* TiNbGe₂ in Pmm2: PBE mass per unit volume 7.105 g cm⁻³, mean distance to the closest neighbouring atom 2.744 Å, a 3.004 Å, lattice constant b 4.265 Å, unit cell dimension c 5.218 Å, mean distance d_avg of the 12 nearest atoms from the Nb site 2.886 Å
* I in Fmmm: PBE+D3(BJ) mass per unit volume 5.182 g cm⁻³, mean distance to the closest neighbouring atom 3.195 Å, a 4.508 Å, lattice constant b 4.529 Å, unit cell dimension c 15.94 Å, mean distance d_avg of the 3 nearest atoms from the I site 3.195 Å; vs observed: I2 (Cmce): density 4.933 g/cm³ (298 K)